Computed values

[r2SCAN] Ge9C [Cm], H_i⁰ defect, Ge-rich environment, 30 atoms per supercell: defect formation energy = -0.68 eV
[r2SCAN] PdSn [P63/mmc]: lattice parameter a = 4.093 angstrom, unit-cell edge length c = 5.546 angstrom, density ρ = 9.294 g/cm^3, mean nearest-neighbour (NN) spacing = 2.740 angstrom, shortest interatomic contact = 2.740 angstrom